Calculated properties

formula	system	functional	isotropic ¹⁷O hyperfine coupling a [MHz]	axial ¹⁷O hyperfine coupling b (A∥ = a + 2b) [MHz]	quadrupole coupling eQVzz/h of ¹⁷O [MHz]	field-gradient asymmetry η	net spin on the atom (in its Voronoi cell) [electrons]	net p spin on the atom (in its PAW sphere) [electrons]
low quartz (silica)	Oᵢ-Oᵢ complex, charge -1, spin 1/2, about C1 symmetry, nucleus: O with 2 Si at 1.61 to 1.64 Å, 2.42 Å from the atom with the most spin	hybrid DFT (HSE06)	-1.34	-4.10	-5.64	0.09	0.019	0.017